First-principles data

* gas-phase ion-pair formation e⁻ + Ge(hmds)(OH) → Ge(hmds)⁺ + OH⁻ + e⁻, hmds: bis(trimethylsilyl)amido: r2SCAN-D4//ωB97X-D3(BJ) (remark: not checked against measurements) thermochemical threshold energy at 0 K 8.39 eV
* gas-phase dissociative electron attachment e⁻ + YCp2Br → YCp2⁻ + Br: PBE0-D3(BJ)//ωB97X-D3(BJ) (remark: not checked against measurements) thermochemical threshold energy at 0 K 4.49 eV